Computed values

LDA gives Ruddlesden-Popper-type Sr3Ti2O7 (I4/mmm space group, no applied stress, a ≤ b in the frame of the ideal RP cell) (remark: not checked against measurements) an average bond angle at the anions bridging octahedra of 178.5 degrees.
LAK ΔSCF on r2SCAN geometries predicts that an O atom (of a hydroxyl; neighbours In at 2.11 Å (which has 6 O), In at 2.14 Å (6 O); H at 0.983 Å; 0.98 Å from the defect) at interstitial H (charge -1; as a hydroxyl; nearest metals In at 2.6 Å, Ga at 2.7 Å, In at 2.7 Å, In at 3.1 Å and Zn at 3.2 Å) in amorphous indium gallium zinc oxide with an atomic ratio of In:Ga:Zn = 10:1:1 (remark: a learned potential made the glass; metals trap two of the electrons, and in HSE06 such forms are almost never as stable as charge +1; includes a lasting rearrangement of the glass; without the cell's charged background, about 0.2 eV higher per unit of positive charge) has an O 1s core-level binding energy shift relative to the O average in the defect-free film of 2.03 eV.